Simulation summary

r2SCAN meta-GGA gives KFeTi$_2$O$_6$ [P4/mmm] a net spin moment of 0.50 μB per atom.

DFT-LDA predicts that CrSe2 [P63/mmc] (-2% biaxial strain in the (0001) plane) (remark: without LO-TO splitting) has a top zone-centre optical mode of 419 1/cm.

SevenNet-0 (machine-learned potential) gives Tl$_4$AsF [R$\bar{3}$m] (remark: without LO-TO splitting) a top zone-centre optical mode of 213 1/cm.

PBE+D3(BJ) predicts that Al$_2$B$_2$N$_3$P [P$\bar{6}$m2] has a lowest zone-centre optic mode frequency (negative when imaginary) of -26.65 1/cm.